Relaxed structures from a DFT study of interstitial F at the P core of the 90° Shockley partial in InP (F-43m)

They can include metastable forms and reference structures, such as a clean host or a free molecule. Learned potentials proposed many of the starting structures, and made any amorphous part.

The defect in the dipole's cell (FIn288P288, net moment 1 μB), relaxed in r2SCAN:
577
Lattice="20.4103 -20.5032 0.021 22.9027 20.5032 -0.0398 0 0 16.707" pbc="T T T"
P 11.419 -10.667 0.02
P 21.14 -7.262 0.001
P 28.31 -7.256 0.002
In 8.952 -6.376 0.015
In 23.551 -6.392 -0.001
In 30.71 -6.407 0.025
P 37.69 -3.933 -0.009
P 8.854 -3.816 0.015
P 23.703 -3.835 -0.006
P 30.797 -3.841 0.014
In 3.965 -2.982 0.004
In 18.931 -2.99 -0.003
P 19.356 -0.454 -0.009
In 8.181 0.421 0.044
P 36.871 2.929 -0.014
P 22.072 2.986 -0.013
In 17.377 3.901 -0.008
In 24.495 3.862 -0.016
P 17.439 6.443 0.004
P 24.6 6.419 -0.009
P 31.886 6.358 0.033
In 34.301 7.249 -0.01
In 19.834 7.282 -0.006
In 27.024 7.263 -0.004
P 12.649 9.796 -0.013
P 19.841 9.832 0.003
P 27.054 9.827 -0.008
In 15.043 10.634 0.034
In 22.238 10.693 -0.011
In 29.474 10.681 0.005
P 29.441 13.247 -0.016
P 22.183 13.251 -0.015
In 17.391 14.028 -0.008
In 24.587 14.105 -0.022
In 19.631 17.496 -0.034
P 3.55 -0.44 0.056
In 31.861 3.751 0.083
P 15.005 13.178 0.091
In 14.552 0.601 0.185
In 33.212 -3.059 0.306
P 34.043 -0.622 0.955
In 12.031 0.604 1.487
P 36.092 -0.663 1.78
P 12.749 -3.726 1.934
In 25.425 0.422 1.94
In 12.671 -6.309 2.031
In 40.841 0.443 2.029
P 11.424 3.047 2.016
In 6.753 3.902 2.033
In 9.064 7.291 2.03
In 23.223 17.512 2.047
P 22.846 20.059 2.039
P 17.624 -17.51 2.086
In 20.032 -16.65 2.092
P 19.913 -14.096 2.091
P 27.084 -14.057 2.068
In 15.026 -13.273 2.094
In 22.317 -13.24 2.089
P 15.037 -10.69 2.091
P 22.286 -10.685 2.087
P 29.45 -10.674 2.077
In 31.859 -9.889 2.088
In 10.213 -9.772 2.113
In 17.463 -9.828 2.093
In 24.684 -9.82 2.087
P 31.846 -7.354 2.093
P 17.519 -7.26 2.098
P 24.719 -7.269 2.085
P 10.231 -7.182 2.101
In 19.946 -6.406 2.091
In 27.117 -6.418 2.083
P 27.21 -3.868 2.067
P 5.222 -3.818 2.104
P 20.1 -3.845 2.095
In 36.539 -3.175 2.121
In 22.528 -2.965 2.074
In 29.606 -3.05 2.099
In 7.644 -2.926 2.139
In 15.274 -2.942 2.059
P 29.992 -0.522 2.051
P 15.879 -0.445 2.117
P 22.957 -0.428 2.052
In 4.78 0.435 2.129
In 18.265 0.433 2.099
P 4.394 2.979 2.07
P 18.502 2.986 2.081
P 25.704 2.982 2.059
In 35.529 3.709 2.073
In 28.155 3.822 2.066
In 20.902 3.854 2.078
In 13.787 3.952 2.053
P 35.507 6.313 2.064
P 21.004 6.411 2.084
P 28.242 6.394 2.08
P 13.841 6.481 2.083
In 30.681 7.233 2.119
In 16.248 7.268 2.093
In 23.408 7.279 2.081
P 16.246 9.811 2.116
P 23.436 9.839 2.081
P 30.704 9.82 2.094
In 18.637 10.665 2.092
In 25.847 10.697 2.078
P 18.585 13.215 2.093
P 25.811 13.26 2.07
In 20.97 14.088 2.075
In 28.227 14.123 2.075
P 20.837 16.644 2.056
In 34.227 -6.532 2.229
P 33.024 2.895 2.237
P 7.24 -0.383 2.253
P 34.175 -4.001 2.427
In 32.319 0.412 2.518
P 12.321 -0.43 3.875
In 37.102 0.419 4.004
In 11.633 -2.902 4.091
P 26.419 -0.435 4.129
P 39.584 -0.44 4.065
In 1.134 0.434 4.149
In 28.805 0.429 4.063
P 14.924 2.98 4.122
P 36.849 2.965 4.143
P 7.882 3.106 4.143
In 24.504 3.85 4.146
In 39.284 3.834 4.128
In 10.268 3.954 4.116
P 10.258 6.489 4.12
P 24.438 16.65 4.141
In 19.645 17.524 4.139
P 21.229 -17.519 4.179
In 23.625 -16.656 4.181
P 16.276 -14.107 4.177
P 23.507 -14.104 4.178
In 18.695 -13.25 4.177
In 25.9 -13.245 4.173
P 11.42 -10.686 4.192
P 18.678 -10.689 4.176
P 25.855 -10.696 4.174
In 28.251 -9.864 4.17
In 13.832 -9.777 4.17
In 21.091 -9.831 4.175
P 21.141 -7.273 4.174
P 28.25 -7.326 4.173
P 13.861 -7.189 4.151
In 30.664 -6.587 4.19
In 16.311 -6.372 4.181
In 23.546 -6.4 4.171
In 9.028 -6.251 4.192
P 30.646 -4.07 4.168
P 37.72 -3.921 4.226
P 16.429 -3.805 4.189
P 23.685 -3.846 4.165
P 9.062 -3.64 4.197
In 3.938 -2.993 4.182
In 18.9 -2.97 4.175
In 26.094 -2.982 4.159
P 3.545 -0.448 4.174
P 19.348 -0.436 4.223
In 14.718 0.414 4.202
In 21.791 0.435 4.161
P 29.349 2.949 4.179
P 22.081 2.987 4.162
In 17.316 3.839 4.162
P 31.876 6.345 4.237
P 17.409 6.394 4.18
P 24.614 6.416 4.161
In 34.306 7.225 4.158
In 12.655 7.298 4.169
In 19.806 7.252 4.171
In 27.034 7.281 4.16
P 12.642 9.833 4.174
P 19.828 9.807 4.177
P 27.077 9.852 4.163
In 15.053 10.617 4.214
In 22.224 10.678 4.169
In 29.501 10.728 4.171
P 22.174 13.236 4.163
P 29.507 13.312 4.157
In 17.4 14.032 4.197
In 24.575 14.094 4.156
In 31.851 3.758 4.324
P 15.029 13.152 4.269
In 8.352 0.594 4.372
In 32.921 -3.088 4.491
P 32.237 -0.603 5.101
In 10.865 0.599 5.67
P 30.17 -0.633 5.953
P 36.126 -0.502 6.145
In 29.586 -3.125 6.239
In 40.826 0.433 6.152
In 25.34 0.46 6.242
P 11.431 3.047 6.179
In 20.891 3.842 6.247
In 13.822 3.871 6.221
In 28.127 3.857 6.238
P 13.836 6.421 6.239
In 9.067 7.285 6.222
In 23.405 7.266 6.247
In 25.843 10.683 6.25
P 25.802 13.245 6.242
In 28.216 14.102 6.238
P 20.84 16.652 6.232
In 23.225 17.522 6.229
P 22.859 20.073 6.196
P 17.602 -17.518 6.261
In 20.017 -16.661 6.266
P 19.903 -14.103 6.269
P 27.085 -14.063 6.273
In 15.068 -13.229 6.266
In 22.31 -13.249 6.268
P 15.052 -10.66 6.255
P 22.278 -10.691 6.267
P 29.451 -10.675 6.261
In 31.856 -9.872 6.29
In 10.216 -9.777 6.278
In 17.478 -9.818 6.262
In 24.677 -9.827 6.26
P 17.529 -7.257 6.256
P 24.708 -7.275 6.263
P 31.847 -7.337 6.301
P 10.231 -7.187 6.277
In 19.954 -6.406 6.26
In 27.111 -6.446 6.264
In 12.67 -6.312 6.263
P 27.19 -3.895 6.261
P 5.203 -3.844 6.261
P 20.102 -3.85 6.255
P 12.739 -3.723 6.269
In 22.528 -2.978 6.255
In 36.504 -3.049 6.282
In 7.616 -2.937 6.263
In 15.246 -2.923 6.3
P 7.015 -0.439 6.314
P 22.93 -0.437 6.26
In 4.635 0.434 6.289
In 18.122 0.434 6.302
P 4.386 2.987 6.254
P 18.48 2.977 6.254
P 25.683 3.005 6.25
In 35.636 3.834 6.273
In 6.757 3.894 6.258
P 20.999 6.402 6.257
P 28.229 6.418 6.259
P 35.555 6.398 6.25
In 16.233 7.251 6.271
In 30.663 7.261 6.298
P 16.243 9.796 6.3
P 23.432 9.828 6.254
P 30.699 9.838 6.267
In 18.638 10.645 6.269
P 18.598 13.194 6.276
In 20.974 14.093 6.251
In 34.237 -6.52 6.368
P 15.654 -0.383 6.417
P 33.219 2.933 6.425
P 34.185 -3.979 6.483
In 33.827 0.444 6.811
P 10.573 -0.445 8.048
In 29.126 0.433 8.172
In 37.354 0.4 8.182
In 25.895 -13.198 8.347
P 25.875 -10.651 8.35
In 28.279 -9.814 8.347
P 13.893 -7.234 8.328
In 16.334 -6.402 8.35
P 16.48 -3.846 8.347
P 23.694 -3.836 8.348
In 26.103 -2.955 8.341
In 11.274 -2.922 8.262
P 19.345 -0.454 8.346
P 39.748 -0.453 8.283
P 26.629 -0.426 8.255
In 21.752 0.443 8.329
P 36.878 2.935 8.345
P 7.934 2.987 8.324
P 22.067 2.99 8.341
P 29.386 2.978 8.304
P 14.991 3.11 8.337
In 39.29 3.849 8.324
In 10.291 3.906 8.279
In 17.376 3.9 8.346
In 24.488 3.867 8.337
P 10.256 6.447 8.303
P 24.596 6.422 8.345
In 34.305 7.242 8.343
In 12.658 7.255 8.328
In 19.833 7.281 8.349
In 27.019 7.267 8.349
P 12.651 9.792 8.34
P 27.051 9.83 8.345
In 22.238 10.692 8.344
P 29.44 13.249 8.336
P 22.184 13.25 8.341
In 24.587 14.105 8.332
P 24.458 16.662 8.317
In 19.637 17.494 8.325
P 21.224 -17.52 8.355
In 23.617 -16.654 8.36
P 16.28 -14.093 8.36
P 23.513 -14.097 8.356
In 18.699 -13.239 8.359
P 11.416 -10.674 8.373
P 18.675 -10.677 8.357
In 13.841 -9.808 8.351
In 21.09 -9.822 8.355
P 21.138 -7.262 8.355
P 28.305 -7.263 8.354
In 8.951 -6.376 8.367
In 23.549 -6.397 8.352
In 30.705 -6.427 8.377
P 30.784 -3.865 8.364
P 37.692 -3.928 8.359
P 8.854 -3.816 8.367
In 3.965 -2.982 8.359
In 18.928 -2.991 8.35
P 3.549 -0.44 8.412
In 1.116 0.429 8.355
In 8.182 0.42 8.394
P 17.439 6.442 8.358
P 31.88 6.359 8.386
P 19.842 9.83 8.361
In 15.044 10.634 8.386
In 29.471 10.684 8.355
P 15.005 13.18 8.443
In 17.391 14.029 8.354
In 14.553 0.601 8.54
In 31.866 3.776 8.454
In 33.187 -3.085 8.645
P 33.932 -0.615 9.255
In 12.033 0.604 9.837
P 36 -0.622 10.112
P 12.748 -3.725 10.286
P 30.044 -0.496 10.335
In 25.373 0.448 10.339
P 17.631 -17.507 10.439
In 20.038 -16.648 10.445
P 19.915 -14.094 10.444
P 27.085 -14.059 10.422
In 22.319 -13.238 10.443
P 15.036 -10.69 10.446
P 22.288 -10.682 10.44
P 29.45 -10.676 10.431
In 31.861 -9.897 10.441
In 17.463 -9.828 10.448
In 24.686 -9.817 10.441
P 31.849 -7.363 10.444
P 24.723 -7.264 10.439
In 19.945 -6.407 10.445
In 27.123 -6.417 10.439
In 12.671 -6.308 10.384
P 27.227 -3.861 10.427
P 20.097 -3.846 10.449
In 22.524 -2.97 10.433
In 29.626 -3.036 10.45
In 15.274 -2.942 10.414
P 22.93 -0.428 10.407
In 40.843 0.446 10.399
P 4.395 2.979 10.424
P 11.424 3.046 10.369
P 18.5 2.985 10.435
P 25.704 2.995 10.412
In 35.539 3.71 10.433
In 28.164 3.825 10.421
In 6.755 3.901 10.386
In 20.899 3.854 10.434
In 13.787 3.952 10.406
P 35.507 6.313 10.42
P 21.004 6.41 10.439
P 28.24 6.395 10.43
P 13.841 6.481 10.437
In 9.065 7.289 10.383
In 16.248 7.269 10.447
In 23.407 7.279 10.438
P 23.437 9.839 10.435
P 30.703 9.826 10.443
In 18.637 10.667 10.449
In 25.846 10.698 10.432
P 25.812 13.261 10.424
In 20.97 14.088 10.431
In 28.227 14.123 10.428
P 20.838 16.644 10.415
In 23.224 17.512 10.404
P 22.848 20.059 10.399
In 15.027 -13.272 10.451
In 10.214 -9.77 10.466
P 17.518 -7.26 10.452
P 10.231 -7.181 10.453
P 5.224 -3.818 10.458
In 36.512 -3.135 10.463
In 7.646 -2.926 10.492
P 15.879 -0.445 10.473
In 4.783 0.435 10.482
In 18.264 0.433 10.458
In 30.674 7.243 10.476
P 16.246 9.812 10.47
P 18.584 13.218 10.453
In 34.227 -6.532 10.579
P 7.243 -0.383 10.605
P 33.028 2.883 10.591
P 34.165 -3.998 10.769
In 32.347 0.41 11.003
P 12.318 -0.428 12.229
In 28.8 0.434 12.348
In 11.633 -2.902 12.445
P 39.557 -0.437 12.416
In 37.057 0.41 12.4
P 21.231 -17.518 12.534
In 23.627 -16.655 12.535
P 16.279 -14.105 12.532
P 23.508 -14.103 12.532
In 18.697 -13.248 12.53
In 25.9 -13.245 12.526
P 11.421 -10.679 12.545
P 18.679 -10.687 12.53
P 25.855 -10.696 12.528
In 28.251 -9.865 12.523
In 13.834 -9.772 12.524
In 21.092 -9.83 12.529
P 21.142 -7.272 12.528
P 28.25 -7.328 12.529
P 13.862 -7.185 12.505
In 30.665 -6.594 12.538
In 16.313 -6.37 12.535
In 23.548 -6.399 12.525
In 9.029 -6.25 12.546
P 30.65 -4.078 12.515
P 16.43 -3.803 12.543
P 23.687 -3.844 12.52
P 9.063 -3.64 12.55
In 3.94 -2.993 12.536
In 18.9 -2.97 12.532
In 26.097 -2.981 12.515
P 3.55 -0.448 12.528
P 26.419 -0.432 12.479
In 1.139 0.435 12.505
In 21.792 0.436 12.532
P 29.353 2.95 12.53
P 14.923 2.98 12.476
P 22.08 2.987 12.516
P 36.861 2.965 12.495
P 7.883 3.107 12.497
In 17.315 3.839 12.518
In 24.504 3.85 12.509
In 39.292 3.835 12.479
In 10.269 3.955 12.469
P 17.408 6.395 12.534
P 24.615 6.416 12.516
P 10.258 6.49 12.475
In 34.31 7.234 12.515
In 12.656 7.3 12.524
In 19.807 7.252 12.526
In 27.034 7.282 12.516
P 12.642 9.834 12.53
P 19.829 9.806 12.53
P 27.078 9.853 12.515
In 22.225 10.678 12.524
In 29.501 10.729 12.526
P 22.176 13.236 12.518
P 29.508 13.313 12.51
In 17.391 14.054 12.547
In 24.576 14.093 12.51
P 24.44 16.649 12.495
In 19.633 17.529 12.491
P 37.698 -3.896 12.568
P 19.35 -0.435 12.581
In 14.717 0.415 12.556
P 31.875 6.367 12.585
In 15.052 10.622 12.567
P 15.026 13.158 12.622
In 8.352 0.595 12.724
In 31.851 3.788 12.67
In 32.929 -3.109 12.852
P 32.237 -0.633 13.458
In 10.868 0.6 14.029
P 30.139 -0.675 14.211
P 36.002 -0.489 14.505
In 40.82 0.431 14.499
P 11.431 3.049 14.533
P 22.856 20.073 14.545
P 17.602 -17.518 14.614
In 20.017 -16.661 14.62
P 19.903 -14.104 14.623
P 27.085 -14.062 14.627
In 15.078 -13.215 14.62
In 22.309 -13.249 14.622
P 22.278 -10.692 14.621
P 29.451 -10.674 14.615
P 15.059 -10.648 14.609
In 31.854 -9.868 14.645
In 10.217 -9.774 14.634
In 17.484 -9.812 14.616
In 24.676 -9.829 14.614
P 17.533 -7.252 14.609
P 24.706 -7.278 14.617
P 10.232 -7.183 14.631
In 19.958 -6.402 14.615
In 27.107 -6.447 14.62
In 12.671 -6.31 14.617
P 27.177 -3.9 14.62
P 5.204 -3.845 14.615
P 20.106 -3.847 14.608
P 12.74 -3.721 14.623
In 29.574 -3.151 14.589
In 22.533 -2.973 14.615
In 36.494 -3.01 14.633
In 7.618 -2.939 14.617
P 22.957 -0.437 14.615
In 4.639 0.435 14.643
In 25.39 0.435 14.648
P 4.387 2.988 14.608
P 18.482 2.978 14.608
P 25.682 2.993 14.603
In 20.893 3.841 14.604
In 6.757 3.895 14.613
In 13.823 3.872 14.575
In 28.116 3.858 14.59
In 35.66 3.862 14.615
P 13.835 6.423 14.594
P 21 6.401 14.611
P 28.232 6.421 14.607
P 35.568 6.423 14.605
In 9.066 7.287 14.576
In 16.232 7.253 14.624
In 23.407 7.266 14.603
P 23.434 9.827 14.608
P 30.7 9.841 14.62
In 18.636 10.65 14.618
In 25.846 10.682 14.605
P 18.595 13.198 14.619
P 25.803 13.244 14.596
In 20.972 14.096 14.602
In 28.218 14.101 14.593
P 20.835 16.653 14.58
In 23.221 17.522 14.58
P 31.844 -7.332 14.656
In 34.235 -6.519 14.726
In 15.247 -2.922 14.655
P 7.02 -0.44 14.668
In 18.124 0.434 14.659
P 33.246 3.018 14.742
In 30.668 7.264 14.664
P 16.242 9.799 14.652
P 34.189 -3.982 14.848
P 15.655 -0.382 14.771
In 33.635 0.538 15.3
P 10.572 -0.446 16.405
In 37.33 0.388 16.488
In 29.481 0.477 16.487
F 31.757 0.793 16.532
In 11.275 -2.923 16.617
P 39.735 -0.453 16.622
P 26.75 -0.423 16.612
In 10.29 3.907 16.633
P 21.223 -17.52 16.709
In 23.616 -16.654 16.714
P 16.28 -14.096 16.712
P 23.514 -14.096 16.709
In 18.698 -13.241 16.713
In 25.896 -13.197 16.701
P 18.676 -10.678 16.71
P 25.877 -10.65 16.703
In 13.843 -9.803 16.705
In 21.09 -9.822 16.709
In 28.281 -9.808 16.7
P 13.895 -7.231 16.682
In 16.336 -6.4 16.704
P 16.483 -3.844 16.7
In 26.103 -2.905 16.694
In 1.115 0.429 16.704
In 21.77 0.436 16.683
P 7.934 2.988 16.679
P 29.375 3.022 16.656
P 14.99 3.11 16.691
In 39.281 3.844 16.677
P 10.255 6.448 16.657
In 12.657 7.258 16.682
P 24.457 16.662 16.668
